Calculated properties

## Cu2AuIn in P4/mmm
r2SCAN results
product of resistivity and electron mean free path in the ab plane: 8.404 10⁻¹⁶ Ω m²
product of resistivity and electron mean free path along the c direction: 8.483 10⁻¹⁶ Ω m²

## TiNbNi in I4mm
r²SCAN+rVV10 results
product of resistivity and electron mean free path in the ab plane: 11.71 10⁻¹⁶ Ω m²
product of resistivity and electron mean free path along the c direction: 13.67 10⁻¹⁶ Ω m²

## Ru₂GeSn in P4/mmm
PBEsol results
product of resistivity and electron mean free path in the ab plane: 15.16 10⁻¹⁶ Ω m²
product of resistivity and electron mean free path along the c direction: 18.22 10⁻¹⁶ Ω m²

## AuLaSi₂ in R3̄m
r2SCAN results
product of resistivity and electron mean free path in the ab plane: 50.44 10⁻¹⁶ Ω m²
product of resistivity and electron mean free path along the c direction: 63.10 10⁻¹⁶ Ω m²

## InPdCuLa in R3m
r2SCAN results
product of resistivity and electron mean free path in the ab plane: 9.902 10⁻¹⁶ Ω m²
product of resistivity and electron mean free path along the c direction: 21.19 10⁻¹⁶ Ω m²

## Nb in Im-3m, +1.5% uniaxial strain along [001]
r2SCAN results
product of resistivity and electron mean free path in the ab plane: 3.955 10⁻¹⁶ Ω m²
product of resistivity and electron mean free path along the c direction: 4.029 10⁻¹⁶ Ω m²
strain energy per atom: 2.309 meV per atom
uniaxial stress (+ tensile, − compressive): 2.350 GPa

## rocksalt hafnium nitride in Fm3̄m, +0.8% uniaxial deformation along [111]
r2SCAN results
product of resistivity and electron mean free path in the ab plane: 6.734 10⁻¹⁶ Ω m²
product of resistivity and electron mean free path along the c direction: 6.516 10⁻¹⁶ Ω m²
strain energy per atom: 0.730 meV per atom
uniaxial stress (+ tensile, − compressive): 2.523 GPa

## AgTa in P4/mmm
r²SCAN+rVV10 results
product of resistivity and electron mean free path in the ab plane: 5.365 10⁻¹⁶ Ω m²
product of resistivity and electron mean free path along the c direction: 13.08 10⁻¹⁶ Ω m²

## InNi in P6/mmm, same cell size and shape as CuIn
PBEsol results
product of resistivity and electron mean free path in the ab plane: 36.09 10⁻¹⁶ Ω m²
product of resistivity and electron mean free path along the c direction: 6.250 10⁻¹⁶ Ω m²

## Ta in Im-3m, +2.4% uniaxial strain along [111], other dimensions held
r²SCAN+SOC results
product of resistivity and electron mean free path in the ab plane: 4.504 10⁻¹⁶ Ω m²
product of resistivity and electron mean free path along the c direction: 4.437 10⁻¹⁶ Ω m²
strain energy per atom: 9.376 meV per atom
uniaxial stress (+ tensile, − compressive): 6.977 GPa

## Cu₂AlIr in P4mm
r2SCAN results
product of resistivity and electron mean free path in the ab plane: 10.64 10⁻¹⁶ Ω m²
product of resistivity and electron mean free path along the c direction: 24.38 10⁻¹⁶ Ω m²

## ScLaP₂ in P4/mmm
PBEsol results
product of resistivity and electron mean free path in the ab plane: 92.74 10⁻¹⁶ Ω m²
product of resistivity and electron mean free path along the c direction: 59.35 10⁻¹⁶ Ω m²
Voigt-Reuss-Hill Poisson ratio ν_VRH: 0.245
vL (polycrystal): 5.771 km/s
vt (polycrystal): 3.354 km/s
Debye characteristic temperature from elastic data: 390.9 K

## AlZn₃Ba in I4mm
PBEsol results
product of resistivity and electron mean free path in the ab plane: 12.29 10⁻¹⁶ Ω m²
product of resistivity and electron mean free path along the c direction: 15.29 10⁻¹⁶ Ω m²
Voigt-Reuss-Hill Poisson ratio ν_VRH: 0.319
vL (polycrystal): 3.801 km/s
vt (polycrystal): 1.961 km/s
Debye characteristic temperature from elastic data: 234.8 K

## AlZr₂Sc in I4/mmm
r2SCAN results
product of resistivity and electron mean free path in the ab plane: 8.002 10⁻¹⁶ Ω m²
product of resistivity and electron mean free path along the c direction: 19.74 10⁻¹⁶ Ω m²

## WTaN in P4/nmm
PBEsol results
product of resistivity and electron mean free path in the ab plane: 9.361 10⁻¹⁶ Ω m²
product of resistivity and electron mean free path along the c direction: 62.02 10⁻¹⁶ Ω m²
Voigt-Reuss-Hill Poisson ratio ν_VRH: 0.267
vL (polycrystal): 5.905 km/s
vt (polycrystal): 3.330 km/s
Debye characteristic temperature from elastic data: 478.3 K

## Zr₂MgC in R3̄m
PBEsol results
product of resistivity and electron mean free path in the ab plane: 22.57 10⁻¹⁶ Ω m²
product of resistivity and electron mean free path along the c direction: 46.73 10⁻¹⁶ Ω m²
Voigt-Reuss-Hill Poisson ratio ν_VRH: 0.230
vL (polycrystal): 5.910 km/s
vt (polycrystal): 3.499 km/s
Debye characteristic temperature from elastic data: 437.5 K

## HfYAs in P4/nmm
PBEsol results
product of resistivity and electron mean free path in the ab plane: 11.33 10⁻¹⁶ Ω m²
product of resistivity and electron mean free path along the c direction: 36.56 10⁻¹⁶ Ω m²
Voigt-Reuss-Hill Poisson ratio ν_VRH: 0.270
vL (polycrystal): 4.498 km/s
vt (polycrystal): 2.524 km/s
Debye characteristic temperature from elastic data: 301.6 K

## SnY₂CaC in P4/mmm
PBEsol results
product of resistivity and electron mean free path in the ab plane: 100.8 10⁻¹⁶ Ω m²
product of resistivity and electron mean free path along the c direction: 87.31 10⁻¹⁶ Ω m²
Voigt-Reuss-Hill Poisson ratio ν_VRH: 0.173
vL (polycrystal): 5.637 km/s
vt (polycrystal): 3.546 km/s
Debye characteristic temperature from elastic data: 408.5 K

## CoIrCaSi₂ in I4̄m2
PBEsol results
product of resistivity and electron mean free path in the ab plane: 18.50 10⁻¹⁶ Ω m²
product of resistivity and electron mean free path along the c direction: 12.24 10⁻¹⁶ Ω m²
Voigt-Reuss-Hill Poisson ratio ν_VRH: 0.237
vL (polycrystal): 5.880 km/s
vt (polycrystal): 3.454 km/s
Debye characteristic temperature from elastic data: 456.7 K

## Al₂Sc in P6/mmm
r2SCAN results
product of resistivity and electron mean free path in the ab plane: 22.10 10⁻¹⁶ Ω m²
product of resistivity and electron mean free path along the c direction: 10.20 10⁻¹⁶ Ω m²

## VW3 in P4/mmm
r2SCAN results
product of resistivity and electron mean free path in the ab plane: 10.69 10⁻¹⁶ Ω m²
product of resistivity and electron mean free path along the c direction: 10.10 10⁻¹⁶ Ω m²

## Ga₂TiMg in P4/mmm, same cell size and shape as MgZrGa₂
r2SCAN results
product of resistivity and electron mean free path in the ab plane: 16.38 10⁻¹⁶ Ω m²
product of resistivity and electron mean free path along the c direction: 14.51 10⁻¹⁶ Ω m²

## InNiBa in P6̄m2
r2SCAN results
product of resistivity and electron mean free path in the ab plane: 14.77 10⁻¹⁶ Ω m²
product of resistivity and electron mean free path along the c direction: 20.27 10⁻¹⁶ Ω m²

## Ag₂RhMg₃ in P4/mmm
PBEsol results
product of resistivity and electron mean free path in the ab plane: 12.63 10⁻¹⁶ Ω m²
product of resistivity and electron mean free path along the c direction: 12.21 10⁻¹⁶ Ω m²
Voigt-Reuss-Hill Poisson ratio ν_VRH: 0.294
vL (polycrystal): 4.596 km/s
vt (polycrystal): 2.482 km/s
Debye characteristic temperature from elastic data: 322.9 K

## AlCuHf in P6̄m2
PBEsol results
product of resistivity and electron mean free path in the ab plane: 15.26 10⁻¹⁶ Ω m²
product of resistivity and electron mean free path along the c direction: 11.59 10⁻¹⁶ Ω m²
Voigt-Reuss-Hill Poisson ratio ν_VRH: 0.253
vL (polycrystal): 5.063 km/s
vt (polycrystal): 2.910 km/s
Debye characteristic temperature from elastic data: 381.6 K

## HfPdGe in P63mc
PBEsol results
product of resistivity and electron mean free path in the ab plane: 37.49 10⁻¹⁶ Ω m²
product of resistivity and electron mean free path along the c direction: 37.33 10⁻¹⁶ Ω m²
Voigt-Reuss-Hill Poisson ratio ν_VRH: 0.312
vL (polycrystal): 4.538 km/s
vt (polycrystal): 2.373 km/s
Debye characteristic temperature from elastic data: 307.1 K

## MoSi in P4/nmm
LDA results
product of resistivity and electron mean free path in the ab plane: 16.39 10⁻¹⁶ Ω m²
product of resistivity and electron mean free path along the c direction: 20.60 10⁻¹⁶ Ω m²

## RhW in P4/mmm
SG4 results
product of resistivity and electron mean free path in the ab plane: 7.429 10⁻¹⁶ Ω m²
product of resistivity and electron mean free path along the c direction: 8.595 10⁻¹⁶ Ω m²

## TiZrN₂ in P6̄m2
PBEsol results
product of resistivity and electron mean free path in the ab plane: 22.67 10⁻¹⁶ Ω m²
product of resistivity and electron mean free path along the c direction: 8.053 10⁻¹⁶ Ω m²

## Pt₂RhTa in P4/mmm
r2SCAN results
remark: doubtful
product of resistivity and electron mean free path in the ab plane: 40.99 10⁻¹⁶ Ω m²

## SiZrCN in R3m
PBEsol results
product of resistivity and electron mean free path in the ab plane: 10.98 10⁻¹⁶ Ω m²
product of resistivity and electron mean free path along the c direction: 11.58 10⁻¹⁶ Ω m²

## MoHf₂Zr in P4/mmm, same cell size and shape as ZrTi₂Mo
r2SCAN results
product of resistivity and electron mean free path in the ab plane: 4.872 10⁻¹⁶ Ω m²
product of resistivity and electron mean free path along the c direction: 9.355 10⁻¹⁶ Ω m²